crystal; space group; functional; remark; alloy formation enthalpy from the Pna21 parent compounds SnS2 and GeS2 [meV/atom]
SnGeS4; Pc; LDA (VWN); doubtful: it includes the strain energy of another functional's geometry; -5.043
SnGe3S8; P1; HSE06; doubtful: it includes the strain energy of another functional's geometry; -0.997